First-principles data

crystal & space group & case & theory & remark & result \\
\hline
ordered Mg₀.₅Hg₀.₅Se (112̄0) surface & R3m & 4.3 Å film & HSE06@PBE & - & conduction band minimum below the vacuum level 3.7 eV \\
CdPbTe₂ & R3̄m & - & r²SCAN+SOC & doubtful: the average over energy may be far from the value at the Fermi level itself, and can even change the other way & density of states within about 0.4 eV of the Fermi energy 0.110 states/eV per atom \\
rocksalt SbSc & Fm3̄m & neutral vacant scandium site (Va_Sc), 32-atom cell, Sb-rich & MACE-MPA-0 (machine-learned potential) & - & formation energy 1.5 eV \\
ordered GaP₀.₅Sb₀.₅ & R3m & neutral hydrogen interstitial defect (Hᵢ), 28-atom cell, from the pure elements & DFT-PBE & - & formation energy 1.1 eV \\
Al₆CuPt₂ & P3̄m1 & - & DFT-PBE & - & frequency of the lowest Γ-point optical mode (negative values denote imaginary frequencies) 67.17 cm^-1 \\
Ti2O & - & (10-10) film, about 10 Å thick, with Ag for the outermost Ti & DFT-PBE & - & work function Φ 3.6 eV \\
FeMnV₂ (110) surface & P4/mmm & 6.0 Å film & DFT-PBE & doubtful & total magnetic moment per atom 0.2 μB/atom \\
GaSn & I-4m2 & (100) surface, 16.6 Å film & DFT-PBE & - & surface energy σ 0.2 J/m² \\